DFT results

compound; space group; theory; B_0 [GPa]
orthorhombic ZrFeSi; Pnma, no. 62; r2SCAN meta-GGA; 152
monoclinic CuScSe₂; C2/m, no. 12; r²SCAN+rVV10; 65
orthorhombic Mg₅Al₂; Ibam, no. 72; r2SCAN meta-GGA; 48
rhombohedral Y₂Rh₃Al; R3̄m, no. 166; r²SCAN+rVV10; 142
half-Heusler TiPdSn; -; r2SCAN meta-GGA; 132
Ti2TaO6; P42/mnm; r2SCAN meta-GGA; 231
TaIr3Al2; P4/mmm; r2SCAN meta-GGA; 270
tetragonal CdIn₂SnN₄; I4̄2m, no. 121; r2SCAN meta-GGA; 136
Sc15In16ZrS48; P1; r²SCAN+rVV10; 41
monoclinic Gd₂Mo₃O₁₂; C2/c, no. 15; r²SCAN+U; 74
rhombohedral Cs₃Ag₃Bi₂; R3̄m, no. 166; r²SCAN+rVV10; 18
trigonal LaAgCdAs₂; P3m1, no. 156; r²SCAN+rVV10; 73
rhombohedral Sc₂Mg₂Hf; R3̄m, no. 166; r2SCAN meta-GGA; 55
Zn3BeO4; I-42m; r2SCAN meta-GGA; 164
Cd2ZnTe2Se; Imm2; r²SCAN+rVV10; 49
HfRuB2; Pnma; r2SCAN meta-GGA; 255